PbNiUO6 [P312] was studied in r2SCAN+U, where its electric field gradient V_zz at Pb equals -1.74 ×10²¹ V/m², its EFG asymmetry parameter η at the Pb site equals 0.00, its electric field gradient V_zz at Ni equals -0.88 ×10²¹ V/m², its EFG asymmetry parameter η at the Ni site equals 0.00, its abs(C_Q) for Ni equals 3.43 MHz and its highest-frequency Ni NQR line equals 1.72 MHz.